First-principles data

La2Ru4Al3InB2 in I4mm / r²SCAN / formation energy -0.6 eV/atom
TaNb3C2 in Pmn21 / r²SCAN / formation energy -0.7 eV/atom
HfZr2S2Te4 in Cm / HSE06+D3(BJ) (remark: doubtful: it includes the strain energy of another functional's geometry) / formation energy -1.3 eV/atom
TiMoN2 in P-3m1 / r²SCAN / formation energy -1.1 eV/atom
B2PSb in R3m / r2SCAN-L / formation energy 0.1 eV/atom
TiNi3Si4 in Pmc21 / GGA-PBEsol / formation energy -0.5 eV/atom
Fe3In2Si3 in P-1 / GGA-PBEsol / formation energy -0.2 eV/atom
Cr3W3Pt2 in R32 / SevenNet-0 (machine-learned potential) / formation energy -0.1 eV/atom
Cs2Cu2Cd2SeS3 in Cm / r²SCAN / formation energy -0.9 eV/atom
Hg2ZnTe3 in Cc / PET-OMAD-S (machine-learned potential) / formation energy -0.2 eV/atom
Ta2NbAl2 in P4/mbm / LDA (remark: doubtful: it includes the strain energy of another functional's geometry) / formation energy -0.2 eV/atom
MgNiO3 in R-3 / r²SCAN / formation energy -1.8 eV/atom
rock-salt USb / LDA / formation energy 0.1 eV/atom; vs measured: formation enthalpy -139 kJ/mol (298.15 K, direct reaction calorimetry)
MgAl2SeS3 in Cm / GGA-PBEsol / formation energy -1.1 eV/atom
Cu2STe in I-42d / HSE (remark: doubtful: it includes the strain energy of another functional's geometry) / formation energy -0.1 eV/atom
Cu2HfS3 in P21/m / HSE / formation energy -1.1 eV/atom
Rb2LiAlH6 in Fm-3m / HSE / formation energy -0.3 eV/atom
VGeO4 in I41md / r²SCAN / formation energy -2.3 eV/atom
In2GaTeSe2 in Cm, sheet, 1 layer / r2SCAN+D3(BJ) / formation energy -0.5 eV/atom
Ba6NiAu in P-31c / r²SCAN / formation energy -0.2 eV/atom
Hf2MoTi2S5Se5 in Cm / SevenNet-0 (machine-learned potential) (remark: doubtful: it includes the strain energy of another functional's geometry) / formation energy -1.2 eV/atom
ZrAu2Ga in Fm-3m / GAM / formation energy -0.3 eV/atom
Mg3Lu2ScN3O3 in C2/m / GGA-PBEsol / formation energy -2.3 eV/atom
CoPd3Se6 in R-3 / GGA-PBEsol / formation energy -0.3 eV/atom